r2SCAN+rVV10 gives o-Hf$_{0.5}$Zr$_{0.5}$O$_2$ (Pca2₁, polar) ((001) film, +1% epitaxial strain, one Hf$_{16}$Zr$_{16}$O$_{64}$ SQS supercell) (remark: not checked against measurements) a one third of the trace of the static dielectric tensor at fixed strain of 23.9, an ε$_{zz}$^S (static, z along the film normal) of 24.6, a mean electronic dielectric constant of 4.90, a static k value along the long a-axis at fixed strain of 20.7, a low-frequency dielectric constant along [010], clamped cell of 26.5 and a static relative permittivity ε$_r$ along the polar c-axis at constant strain of 24.6.
ωB97M-V//ωB97X-D3(BJ) predicts that loss of Cl⁻ from gaseous AlCl(NH2)⁻ to give Al(NH2) (remark: not checked against measurements) has a 0 K dissociation energy of 1.37 eV.
r2SCAN+rVV10 gives atomic H adsorbed on bare tetragonal SrTiO3(001), TiO2-ended (coverage of 0.83 nm⁻²) (remark: not checked against measurements; a self-trapped state could be lower; the gap nearly closes, so it's sensitive to the cell and method; the real surface's reconstruction is left out) an adsorption energy E$_{ads}$ (negative = exothermic) of -2.73 eV and an energy of adsorption from half an isolated H$_2$ molecule of -0.40 eV.
DFT-PBEsol predicts that monoclinic P21/c ZrO$_2$ doped with 12.5% Ti on the cation sites (polar-phase (001) in-plane lattice, ε$_∥$ = +2%, this phase in its lowest-energy epitaxial orientation, single quasirandom Zr$_{28}$Ti$_4$O$_{64}$ supercell) (remark: not checked against measurements) has a one third of the trace of the static dielectric tensor at fixed strain of 22.6, a low-frequency clamped dielectric constant normal to the film, long and twofold axes in-plane of 26.4, a mean electronic dielectric constant of 5.52, a lowest principal low-frequency permittivity at constant strain, electronic plus ionic of 18.1, an intermediate principal value of the clamped static dielectric tensor of 23.0 and a largest principal low-frequency dielectric constant, clamped (fixed strain) of 26.5.
r2SCAN+rVV10 gives the reaction Hf-N + H2O → Hf-OH + H-N of one molecule with one Hf-N bond in a-Hf$_2$Si$_2$O$_5$N$_2$ (at one 2.17 Å bond picked as typical, with the attacked Hf bonded to 3 N and 5 O, and the leaving N to 1 Si and 3 Hf at angles of 90°, 109° and 125° to the bond, in the product) (remark: a learned potential made the glass; other bonds change too; the attacked bond doesn't fully break) a distance between the attacked Hf and the leaving N of 2.36 Å, a Hf(attacked)–O(molecule) distance of 2.23 Å, a distance between the attacking molecule's oxygen and the transferring hydrogen of 3.28 Å and an interatomic distance between the departing N and the migrating H of 1.04 Å.
transition-state theory with Eckart tunneling on r2SCAN-D4//ωB97X-D3(BJ) gives the vapor-phase conversion of Si(CH$_3$)$_3$(N(CH$_3$)$_2$) to Si(CH$_2$CH$_3$)(CH$_3$)$_2$(N(CH$_3$)$_2$) through ligand exchange with Zn(C$_2$H$_5$)$_2$ (coproduct Zn(C$_2$H$_5$)(CH$_3$)) (remark: not checked against measurements) a decadic logarithm of the reaction rate constant in cm³ per molecule per second at 100 °C in the high-pressure limit of -39.0, a decadic logarithm of the reaction rate constant in cm³ per molecule per second at 200 °C in the high-pressure limit of -34.5, a decadic logarithm of the reaction rate constant in cm³ per molecule per second at 300 °C in the high-pressure limit of -31.5 and a decadic logarithm of the reaction rate constant in cm³ per molecule per second at 400 °C in the high-pressure limit of -29.4.
ωB97X-D3(BJ) predicts that gaseous SH(OEt)⁻ (doublet, anion of: ethoxohydridosulfur) has a Hirshfeld charge of the sulfur atom of -0.45 e, a Hirshfeld charge on the terminal H atom bonded to the central S of 0.01 e, a Hirshfeld charge of the OEt ligand of -0.56 e, a Hirshfeld spin population on the S atom of 0.53, a Hirshfeld atomic spin population of the lone hydrogen atom on the central sulfur of 0.01 and a Hirshfeld spin population on the ethoxy ligand of 0.46.
DD-r2SCAN gives Ir on Si's site in beta-Si3N4 (P63/m) (net spin 1 μB at charge -2 and 0 μB at charge -3, in a metastable form at charge -2) (remark: the spin is unsure) a generalised configuration coordinate offset ΔQ between the -2 and -3 charge states of 4.84 amu^½ Å and a largest shift in atomic position between the relaxed -2 and -3 charge states of 0.74 Å.